First-principles data

PBE0-D3(BJ) gives the gas-phase reaction Ru(MeCp)(dmpd) → Ru(MeCp) + dmpd (dmpd: 2,4-dimethylpentadienyl) a shortest Ru-C distance to the leaving ligand in the reactant of 2.147 Å, a longest Ru-C distance to the leaving ligand in the reactant of 2.172 Å, a total Wiberg-Mayer bond order to the leaving ligand of 2.09, a Bader charge on the leaving ligand in the reactant of -0.40 e and an electronic dissociation energy to unrelaxed fragments of 659 kJ/mol.
PBE0-D3(BJ) predicts that the gas-phase reaction Ru(C6H6)(C4H6) → Ru(C6H6) + butadiene (C4H6: butadiene) has a shortest Ru-C distance to the leaving ligand in the reactant of 2.122 Å, a longest Ru-C distance to the leaving ligand in the reactant of 2.150 Å, a total Wiberg-Mayer bond order to the leaving ligand of 2.01, a Bader charge on the leaving ligand in the reactant of -0.44 e and an electronic dissociation energy to unrelaxed fragments of 543 kJ/mol.
PBE0-D3(BJ) predicts that the gas-phase reaction Ru(allyl)2(cod) → Ru(allyl)2 + cod (cod: 1,5-cyclooctadiene) has a shortest Ru-C distance to the leaving ligand in the reactant of 2.189 Å, a longest Ru-C distance to the leaving ligand in the reactant of 2.195 Å, a total Wiberg-Mayer bond order to the leaving ligand of 1.79, a Bader charge on the leaving ligand in the reactant of -0.26 e and an electronic dissociation energy to unrelaxed fragments of 463 kJ/mol.